According to GGA-PBEsol, Al3SbTe2 (space group I4/mmm) has an electronic DOS in a window of about ±0.4 eV centered on the Fermi energy of 0.301 states/eV per atom.
At the TM level, ReNdGe (space group P4/nmm, tetragonal) (remark: doubtful) shows an electronic DOS in a window of about ±0.4 eV centered on the Fermi energy of 1.601 states/eV per atom.
According to GGA-PBEsol, YCoBi2 (space group P4/nmm) has an electronic DOS in a window of about ±0.4 eV centered on the Fermi energy of 0.620 states/eV per atom, a spin polarization ratio near the Fermi energy of -9.86 % and a largest on-site spin moment of 0.904 μ_B.
At the MGGAC level, Ir2Co3 (space group I4/mmm) shows an electronic DOS in a window of about ±0.4 eV centered on the Fermi energy of 0.916 states/eV per atom, a spin polarization ratio near the Fermi energy of -28.21 % and a largest on-site spin moment of 2.101 μ_B.
At the HSE06 hybrid DFT level, Nb2C (space group P-3m1) shows an electronic DOS in a window of about ±0.4 eV centered on the Fermi energy of 0.261 states/eV per atom.
At the vdW-DF-cx level, Sn2Mg2Sr (space group I4/mmm, tetragonal) shows an electronic DOS in a window of about ±0.4 eV centered on the Fermi energy of 0.354 states/eV per atom.
According to HSE06 hybrid DFT, Pb2Ca2AsP (space group P4mm, tetragonal) has an electronic DOS in a window of about ±0.4 eV centered on the Fermi energy of 0.196 states/eV per atom, a modulus of rigidity (Hill average) of 22.75 GPa, an E_VRH of 57.91 GPa, an elastic modulus C11 of 74.03 GPa, an elastic modulus C12 of 47.64 GPa and an elastic modulus C13 of 19.00 GPa.
At the MVS level, CoWTaTi (space group F-43m, cubic) shows an electronic DOS in a window of about ±0.4 eV centered on the Fermi energy of 0.600 states/eV per atom.
According to HSE03+SOC, Cu6PdLi (space group P4/mmm, tetragonal) (m/n superlattice, m = 1, n = 1) has an electronic DOS in a window of about ±0.4 eV centered on the Fermi energy of 0.208 states/eV per atom.
At the AM05 level, Ag8InSbBi2 (space group P-4m2, tetragonal) (m/n superlattice, m = 1, n = 1) shows an electronic DOS in a window of about ±0.4 eV centered on the Fermi energy of 0.351 states/eV per atom.
According to r2SCAN meta-GGA, CsKAgF5 (space group Pmm2) (2 + 2 superlattice) has an electronic DOS in a window of about ±0.4 eV centered on the Fermi energy of 0.441 states/eV per atom.
According to OFR2, AuCdPd4W2 (space group R-3m, rhombohedral) (m/n superlattice, m = 1, n = 1) has an electronic DOS in a window of about ±0.4 eV centered on the Fermi energy of 0.745 states/eV per atom.
At the GGA-PBEsol level, RuTa5 (space group Cmmm, orthorhombic) shows an electronic DOS in a window of about ±0.4 eV centered on the Fermi energy of 0.768 states/eV per atom, a modulus of rigidity (Hill average) of 85.95 GPa, an E_VRH of 229.4 GPa, a highest zone-center phonon frequency of the computed cell of 196.5 cm-1, a Hill-averaged Poisson ratio of 0.334 and a v_L (polycrystal) of 4.562 km/s.
According to r2SCAN meta-GGA, TiAu2 (space group Cmcm, orthorhombic) has an electronic DOS in a window of about ±0.4 eV centered on the Fermi energy of 0.654 states/eV per atom, a spin polarization ratio near the Fermi energy of 13.13 % and a largest on-site spin moment of 0.744 μ_B.
At the rev-vdW-DF2 level, VSe2 (space group P-3m1) (remark: not the ground state; doubtful) shows an electronic DOS in a window of about ±0.4 eV centered on the Fermi energy of 0.681 states/eV per atom.
At the r2SCAN meta-GGA level, ScCdMgN (space group P2/m, monoclinic) (m/n superlattice, m = 1, n = 1) shows an electronic DOS in a window of about ±0.4 eV centered on the Fermi energy of 0.621 states/eV per atom.
According to optB88-vdW, YTi2Co (space group P21/m) has an electronic DOS in a window of about ±0.4 eV centered on the Fermi energy of 1.279 states/eV per atom.
At the GGA-PBEsol level, Cu2Zr2SiGeP2 (space group P21/m, monoclinic) (m/n superlattice, m = 2, n = 2) shows an electronic DOS in a window of about ±0.4 eV centered on the Fermi energy of 0.197 states/eV per atom.
According to DFT-LDA, IrFeHf2 (space group Fm-3m, cubic) has an electronic DOS in a window of about ±0.4 eV centered on the Fermi energy of 0.668 states/eV per atom, a spin polarization ratio near the Fermi energy of 25.88 %, a largest on-site spin moment of 0.946 μ_B, a magneto-crystalline anisotropy energy per atom (positive values indicate an easy axis) of 0.000 meV atom⁻¹, an E_MCA/V (easy axis positive) of 0.000 MJ/m³ and a M_orb for the most magnetic atomic species of 0.028 μ_B.
At the HSE06 hybrid DFT level, AlMn3Cr2 (space group P4/mmm, tetragonal) shows an electronic DOS in a window of about ±0.4 eV centered on the Fermi energy of 0.258 states/eV per atom.
According to GGA-PBEsol, V2B3 (space group Cmcm) has an electronic DOS in a window of about ±0.4 eV centered on the Fermi energy of 0.388 states/eV per atom.
At the SCAN+rVV10 level, InV2C (space group P63/mmc, hexagonal) shows an electronic DOS in a window of about ±0.4 eV centered on the Fermi energy of 0.663 states/eV per atom.
At the DFT-LDA level, TiSnSe4 (space group C2/m) shows an electronic DOS in a window of about ±0.4 eV centered on the Fermi energy of 0.396 states/eV per atom.
At the GGA-PBEsol level, FeCo4 (space group R-3m, rhombohedral) shows an electronic DOS in a window of about ±0.4 eV centered on the Fermi energy of 1.187 states/eV per atom, a spin polarization ratio near the Fermi energy of -44.99 % and a largest on-site spin moment of 2.355 μ_B.
According to AM05, CoZn3 (space group I4/mmm, tetragonal) has an electronic DOS in a window of about ±0.4 eV centered on the Fermi energy of 0.647 states/eV per atom.
According to r2SCAN meta-GGA, NiFeTa3 (space group Cmme, orthorhombic) (m/n superlattice, m = 2, n = 2) has an electronic DOS in a window of about ±0.4 eV centered on the Fermi energy of 0.795 states/eV per atom, a spin polarization ratio near the Fermi energy of -13.90 % and a largest on-site spin moment of 2.363 μ_B.
At the vdW-DF-C09 level, Cu (space group P6/mmm) shows an electronic DOS in a window of about ±0.4 eV centered on the Fermi energy of 0.301 states/eV per atom.
At the DFT-LDA level, Mo3Ta (space group P4/mmm, tetragonal) shows an electronic DOS in a window of about ±0.4 eV centered on the Fermi energy of 0.526 states/eV per atom.
According to GGA-PBEsol, CdZr3 (space group Pm-3n, cubic) has an electronic DOS in a window of about ±0.4 eV centered on the Fermi energy of 0.954 states/eV per atom.
At the r2SCAN+SOC level, Zn4CuCaBaGe3 (space group Pmm2, orthorhombic) (m/n superlattice, m = 1, n = 1) shows an electronic DOS in a window of about ±0.4 eV centered on the Fermi energy of 0.311 states/eV per atom.
At the DFT-LDA level, YPt2B2C (space group I4/mmm) shows an electronic DOS in a window of about ±0.4 eV centered on the Fermi energy of 0.330 states/eV per atom.
At the r2SCAN-L level, PtW (space group Pmma, orthorhombic) shows an electronic DOS in a window of about ±0.4 eV centered on the Fermi energy of 0.593 states/eV per atom.